{"compound": "bare W(110) surface", "system": "Mo(CO)6 adsorbed on a full inhibitor layer of trimethylamine (bound by NMe3 → C3H8N* + ½ H2; 3.4 per nm²), less one molecule per cell,, 1.48 nm² cell", "method": "r²SCAN+rVV10", "closest O···W contact, O of the molecule to W of the surface [Å]": 2.22, "h(Mo) of the precursor above the uppermost heavy atom of the unperturbed layer [Å]": 2.1, "net QTAIM (Bader) charge of the adsorbed species [e]": -0.39}